DFT results

formula & case & functional & remark & result \\
\hline
Si(111) surface with each topmost Si atom bonded to one H atom & etch step (*Si)SiH2(OH) + H2O(g) → *SiH + SiH2(OH)2(g) (H2O breaking the last Si-Si back bond), 1.15 nm² surface cell & rev-vdW-DF2//r2SCAN+rVV10 & r2SCAN+rVV10 missed its lab check on barriers & activation barrier (from the adsorbed state) 1.34 eV; transition-state energy (relative to the separated reactants) 0.97 eV; reverse barrier (from the adsorbed products) 1.81 eV \\
hydroxylated (101) surface of α-cristobalite SiO2, 4.9 OH nm⁻², all single silanols & reaction O-SiMe2(NMe2)* + OH → O-SiMe2(NMeCH2)* + H2O (hydrogen abstraction by a radical; following O-H* + SiMe2(NMe2)2 → O-SiMe2(NMe2)* + HNMe2; the grafted Si is bonded to one O of the surface), 1.63 nm² surface cell & r2SCAN+rVV10 & not checked against measurements; no saddle was found & activation barrier (from the start of the path) 0.00 eV; overall barrier (largest rise from any state to a later one, desorption included) 0.26 eV \\